Calculated properties

Compound  Symmetry  Case  Theory  Remark  Result
Ba2Zn7In  C222  Sr substituting for Ba, 1 in 6  r2SCAN+SOC  -  density of states N(E) averaged over approximately EF ± 0.4 eV 0.534 states/eV per atom
La6Co2Pd  P-31m  (11-20) surface, 13.9 Å film  HSE12s  doubtful: it includes the strain energy of another functional's geometry  E_surf 0.80 J/m²
CsBH4  F-43m  (001) surface, 3.6 Å film  HLE17  -  E_vac − E_VBM 7.92 eV
(100) SnMgP surface  P4/nmm, No. 129  thickness t = 4.4 Å  r2SCAN meta-GGA  doubtful  density of states N(E) averaged over approximately EF ± 0.2 eV 0.200 states/eV per atom
Rb2KTa2NbO9  P3m1  -  HSE06 hybrid DFT  -  CBM effective mass 0.68 m_0
Al₆Cu₂RuW  C2, No. 5  Au-for-Cu substitution (AuCu) (14-fold site), substitution level 1/6  BEEF-vdW  doubtful: it includes the strain energy of another functional's geometry  ΔE_sub -0.25 eV
In₅Co₂Zr₂Hf₂  P2/m, No. 10  neutral Zr self-interstitial (Zrᵢ), 33 atoms per supercell  r2SCAN meta-GGA  doubtful: a label or description may not fit the structure that was computed  largest atomic shift in the host crystal 2.404 Å
Ni₂IrGe  P4/mmm, No. 123  Ru-for-Ir substitution (RuIr), substitution level 1/8  MS0  -  density of states N(E) averaged over approximately EF ± 0.4 eV 0.733 states/eV per atom